Calculated properties

r2SCAN+rVV10 predicts that Sr6PtBi2 (P-62m) has a states at the Fermi level per eV per atom of its element (Sr 4d) of 0.31, a states at the Fermi level per eV per atom of its element (Pt 5d) of 0.043, a states at the Fermi level per eV per atom of its element (Bi 6s) of 0.008 and a states at the Fermi level per eV per atom of its element (Bi 6p) of 0.11.
r2SCAN gives AgMg5S6 (C2/m) a states at the Fermi level per eV per atom of its element (Ag 4d) of 0.85 and a states at the Fermi level per eV per atom of its element (S 3p) of 0.54.